Simulation summary

Mo1 S2 Se6 W3 [Pm], under uniaxial strain of +4.5% in the [010] direction by MACE-MPA-0+D3(BJ) (machine-learned potential) => E(ε) − E(0) 22.38 meV atom⁻¹, uniaxial tensile stress (negative in compression) 7.455 GPa